First-principles data

Task: estimate the r2SCAN result for lanthanum indium oxide(010) surface (P2₁/m) (6.1 Å film).
Answer: surface energy σ 1.0 J/m^2

Q: What does HSE06 give for the (110) face of PdAgZn₂ intermetallic (P4/mmm) (8.0 Å film) (remark: doubtful: it includes the strain energy of another functional's geometry)?
A: The surface energy σ is 1.1 J/m^2.

Q: What does r²SCAN+D3(BJ) give for the (100) face of hafnium molybdenum germanide (Hf₂Mo₃Ge₄) (P2₁/c) (12.8 Å film)?
A: The surface energy σ is 2.0 J/m^2.

Q: What does r2SCAN give for the (110) face of Y₂ZnAl intermetallic (P4/mmm) (5.0 Å film)?
A: The surface energy σ is 1.2 J/m^2.

Q: What does r2SCAN give for the (001) face of Ag₈Cu intermetallic (P1̄) (12.2 Å film)?
A: The surface energy σ is 1.1 J/m^2.

Task: estimate the r2SCAN result for W₂MoGe₂Si₄(110) surface (I4mm) (9.1 Å film).
Answer: surface energy σ 2.2 J/m^2

Q: What does PBEsol give for the (100) face of SrMgIn₃ intermetallic (I4̄m2) (4.7 Å film)?
A: The surface energy σ is 0.7 J/m^2.

Q: What does MACE-MPA-0 (machine-learned potential) give for the (010) face of strontium copper cobalt fluoride (SrCuCo₂F₈) (Cmmm) (3.6 Å film)?
A: The surface energy σ is 0.3 J/m^2.